{"compound": "TiMo3", "space_group": "P4/mmm", "method": "DFT (PBEsol)", "θD from the mean sound velocity [K]": 399.9}
{"compound": "WAs2 (tungsten arsenide)", "space_group": "C2/m", "method": "DFT (PBEsol)", "θD from the mean sound velocity [K]": 379.8}
{"compound": "B2 RuGa", "method": "PW91", "θD from the mean sound velocity [K]": 409.3}
{"compound": "TaNbMo2", "space_group": "Fm-3m", "method": "DFT (PBEsol)", "θD from the mean sound velocity [K]": 358.1}
{"compound": "fluorite-type LuH2", "method": "PBE+D3(BJ)", "θD from the mean sound velocity [K]": 393.6, "measured": "Debye temperature 361 K"}
{"compound": "InBN2", "space_group": "P-4m2", "method": "DFT (PBEsol)", "θD from the mean sound velocity [K]": 650.8}
{"compound": "HfSe2 (hafnium selenide)", "space_group": "P21/c", "method": "DFT (PBEsol)", "θD from the mean sound velocity [K]": 240.1}
{"compound": "TiTaN (titanium tantalum nitride)", "space_group": "P3m1", "method": "DFT (PBEsol)", "θD from the mean sound velocity [K]": 499.1}
{"compound": "B2 ScCu", "method": "DFT (PBEsol)", "θD from the mean sound velocity [K]": 369.7}
{"compound": "InB3P4", "space_group": "P-4m2", "method": "DFT (PBEsol)", "θD from the mean sound velocity [K]": 621.5}
{"compound": "intermetallic TaTiAl6", "space_group": "Cmmm", "method": "EAM (force field)", "θD from the mean sound velocity [K]": 274.7}
{"compound": "Ge3Si5", "space_group": "P-4m2", "method": "DFT (PBEsol)", "θD from the mean sound velocity [K]": 485.3}
{"compound": "GaBP2", "space_group": "P3m1", "method": "DFT (PBEsol)", "θD from the mean sound velocity [K]": 610.1}
{"compound": "Pd", "space_group": "Fm-3m", "method": "DFT (r2SCAN)", "θD from the mean sound velocity [K]": 251.3, "measured": "Debye temperature 274 K (bulk value)"}
{"compound": "Au", "space_group": "Fm-3m", "method": "DFT (PBEsol)", "θD from the mean sound velocity [K]": 146.1, "measured": "Debye temperature 164 K (calorimetric, from T-cubed law below 20 K)"}
{"compound": "MgCdHgS3 (magnesium cadmium mercury sulfide)", "space_group": "P3m1", "method": "DFT (PBEsol)", "θD from the mean sound velocity [K]": 214.6}
{"compound": "breithauptite (NiSb)", "space_group": "P63/mmc", "method": "DFT (PBEsol)", "θD from the mean sound velocity [K]": 327.9}
{"compound": "HgZnS2 (mercury zinc sulfide)", "space_group": "P63mc", "method": "DFT (PBEsol)", "θD from the mean sound velocity [K]": 228.1}
{"compound": "Al2ScInN4 (aluminum scandium indium nitride)", "space_group": "R-3m", "method": "DFT (PBEsol)", "θD from the mean sound velocity [K]": 787.8}
{"compound": "wurtzite InN", "system": "+2.4% biaxial strain in the (0001) plane", "method": "DFT (PBEsol)", "θD from the mean sound velocity [K]": 375.2, "measured": "unstrained InN (P63mc): Debye temperature 660 K (298 K)"}
{"compound": "Rb3AgCl4", "space_group": "Pm-3m", "method": "DFT-LDA", "θD from the mean sound velocity [K]": 186.6}
{"compound": "CsCl-type CaCd", "method": "DFT (PBEsol)", "θD from the mean sound velocity [K]": 231.4}
{"compound": "TiNbCN", "space_group": "P3m1", "method": "DFT (PBEsol)", "θD from the mean sound velocity [K]": 643.8}
{"compound": "YAlN2 (yttrium aluminum nitride)", "space_group": "P3m1", "method": "DFT (PBEsol)", "θD from the mean sound velocity [K]": 439.4}
{"compound": "hexagonal Li3P", "method": "DFT (PBEsol)", "θD from the mean sound velocity [K]": 655.5}
{"compound": "Hf2CO", "space_group": "R-3m", "method": "DFT (PBEsol)", "θD from the mean sound velocity [K]": 439.2}
{"compound": "MgZn2SSe2", "space_group": "I-4m2", "method": "DFT (PBEsol)", "θD from the mean sound velocity [K]": 276.0}
{"compound": "GaAl2PSb2", "space_group": "Cm", "method": "PET-OMAD-S (machine-learned potential)", "θD from the mean sound velocity [K]": 303.5}
{"compound": "TiTaGe2 (titanium tantalum germanide)", "space_group": "R-3m", "method": "DFT (PBE)", "θD from the mean sound velocity [K]": 310.3}
{"compound": "α-Mg", "method": "DFT (PBEsol)", "θD from the mean sound velocity [K]": 394.3, "measured": "Debye temperature 330 K (hcp, 298 K, calorimetric)"}
{"compound": "PdSiGe", "space_group": "I-4m2", "method": "DFT (r2SCAN)", "θD from the mean sound velocity [K]": 133.0}
{"compound": "wurtzite CdS", "space_group": "P63mc", "system": "at 4.5 GPa", "method": "DFT (PBEsol)", "θD from the mean sound velocity [K]": 188.9, "measured": "CdS (P63mc) at ambient pressure: Debye temperature 216 K (calorimetric, low-temperature limit, T = 0; Mn impurity present)"}